Simulation summary

Compound; Space group; Case; Theory; Remark; Result
Zr₃IrRh₂Zn₃; P6̄2m, no. 189; (101̄0) face, 6.3 Å thick film; HSE06; doubtful: it includes the strain energy of another functional's geometry; surface energy σ 1.90 J m-2
Pt₅Ge; C2/m, no. 12; (110) face, 13.4 Å thick film; BEEF-vdW; -; work function Φ 5.56 eV
BaCaGeS₄; P2₁/m, no. 11; -; r²SCAN+SOC; -; "theoretical maximum bandgap in the neighbourhood of the Fermi energy 2.849 eV; theoretical energy gap between occupied and unoccupied states 2.849 eV"
SrCaAg; I4mm; (110) surface, 10.7 Å film; LDA+SOC; -; work function Φ 2.87 eV
Cr3Si-type Mo₃Pt; -; vanadium at the molybdenum position, 1 of 24 replaced; r²SCAN; -; ΔE_sub -0.53 eV
InSiO₃; P3̄1m, no. 162; (112̄0) face, 4.8 Å thick film; r²SCAN+D4; -; surface energy σ 1.02 J m-2
Ba₂Pd₆SnSb; C2/m, no. 12; neutral V_Ba defect, relative to the pure elements, supercell of 30 atoms; r²SCAN; -; ΔEf 4.13 eV
Ti₃AlO; Cmcm, no. 63; neutral Al_Ti defect (15-fold site), relative to the pure elements, supercell of 30 atoms; PBEsol; -; ΔEf 1.11 eV
Be3Nb; R-3m; Hf substituting for Nb (16-fold site), 1 in 12; AM05; doubtful: it includes the strain energy of another functional's geometry; ΔE_sub 0.44 eV
Hg₃Zn₂Se₅; Cm, no. 8; -; r²SCAN; -; "cell length a 14.00 angstrom; unit cell dimension b 4.200 angstrom; c 10.35 angstrom"
Mg₄Pt₂InAl; P6̄m2, no. 187; (112̄0) face, 11.2 Å thick film; r²SCAN; -; surface energy σ 1.13 J m-2
Be₂Ge₂PAs₃; C2, no. 5; -; PBE0; -; average volume per atom 19.0 A^3/atom
Ni₄Au₂Sn₇; -; thin film exposing the (001) face, film thickness ~8 Å, plane indexed on the ordered lattice, Pb replacing the outermost Sn atoms; PBEsol; -; DOS near EF (about ±0.2 eV) 0.630 states/eV per atom
Mg₂SiGeO₆; C2/m, no. 12; -; WC; doubtful: it includes the strain energy of another functional's geometry; E_form -2.37 eV atom⁻¹
Zr₄N₃; I4/mmm, no. 139; (100) face, 11.4 Å thick film; r²SCAN; -; work function Φ 2.68 eV
Sc₃Sn; Pm3̄m, no. 221; -; r²SCAN; -; "DOS near EF (about ±0.2 eV) 1.964 states/eV per atom; average band velocity magnitude at EF 2.045 10⁵ m/s"